DFT results

fluorinated α-Al2O3 (1-102) with terminal and bridging F coverages of 8.2 and 8.2 nm⁻², recoil ejection of AlF3 from the surface, one trajectory at a recoil energy of 9.952 eV, collective outward-normal kick to AlF3 including bridging ligands, 3 Al-O and 4 F-Al surface bonds, Al 1.57 Å below the highest atom, 1.22 nm² cell, 0 K; r2SCAN molecular dynamics (remark: may be off, as the trajectory didn't conserve energy well); upward displacement of the AlF3 after 12.6 fs: 0.57 Å; upward displacement of the AlF3 after 24.73 fs: 1.03 Å; upward displacement of the AlF3 after 42.53 fs: 1.55 Å; upward displacement of the AlF3 after 62.77 fs: 2.02 Å; upward displacement of the AlF3 after 89.35 fs: 2.52 Å; upward displacement of the AlF3 after 121.43 fs: 3.01 Å